CoPd [P$\bar{6}$m2], at the lattice parameters of CoAg by LAK => average DOS within approximately ±0.2 eV of the Fermi level 1.027 states/eV per atom, mean Fermi speed 3.334 10⁵ m/s, spin polarization near the Fermi level -76.10 %, maximum local spin moment 2.179 μB [lab value: unstrained CoPd (phase not stated): ordered moment = 2 μB (for Co, neutron diffraction)]
LiCu$_2$P$_2$ [I4/mmm], uniaxial ε_[001] = +2.4%, ε$_⊥$ = 0 by DFT (PBE) => average DOS within approximately ±0.2 eV of the Fermi level 0.201 states/eV per atom, E(ε) − E(0) 4.488 meV per atom
Ta2WCN2 [Amm2], +3% strain along the [010] axis, no transverse cell relaxation by r2SCAN+rVV10 => average DOS within approximately ±0.2 eV of the Fermi level 0.134 states/eV per atom, E(ε) − E(0) 17.29 meV per atom, tension-positive uniaxial stress 16.15 GPa
Ni$_2$Ge [P6$_3$/mmc], at a pressure of 5 GPa by DFT (PBEsol) => average DOS within approximately ±0.2 eV of the Fermi level 0.590 states/eV per atom
Nb$_2$CN [P4/nmm] by DFT (r2SCAN) => average DOS within approximately ±0.2 eV of the Fermi level 0.414 states/eV per atom
TaS$_2$, 2D form by DFT (LDA) => average DOS within approximately ±0.2 eV of the Fermi level 0.499 states/eV per atom
BaYAs [I4/mmm], (110)-plane biaxial strain: +2%, cell clamped out of plane by DFT (PBEsol) => average DOS within approximately ±0.2 eV of the Fermi level 1.073 states/eV per atom
W$_3$Ag [P2/m], uniaxially strained by -3% along [010] by DFT (PBE) => average DOS within approximately ±0.2 eV of the Fermi level 0.617 states/eV per atom, E(ε) − E(0) 5.657 meV per atom, tension-positive uniaxial stress -3.464 GPa
TiMo$_3$Al$_2$C$_2$ [P3m1], uniaxial ε_[0001] = +2%, ε$_⊥$ = 0 by DFT (LDA) (remark: doubtful: the k-mesh, or the interpolation on it, may be too coarse) => average DOS within approximately ±0.2 eV of the Fermi level 0.401 states/eV per atom
SrHgF$_3$ [R3c] by DFT (PBE) => average DOS within approximately ±0.2 eV of the Fermi level 0.355 states/eV per atom
fcc Ir [Fm-3m] by DFT (PBEsol) => average DOS within approximately ±0.2 eV of the Fermi level 0.916 states/eV per atom, mean Fermi speed 7.904 10⁵ m/s, G$_{Hill}$ 244.6 GPa, Hill-averaged Young's modulus 605.9 GPa, C$_{11}$ 645.6 GPa, C$_{12}$ 256.4 GPa [lab value: shear modulus = 214 GPa, Young's modulus = 538 GPa (293 K), C11 = 580 GPa (single crystal, 300 K), C12 = 242 GPa (fcc, 298 K)]
Co2NiMn [I4/mmm], on the lattice of Co2NiAl by DFT (PBE) (remark: doubtful) => average DOS within approximately ±0.2 eV of the Fermi level 1.362 states/eV per atom, spin polarization near the Fermi level -40.12 %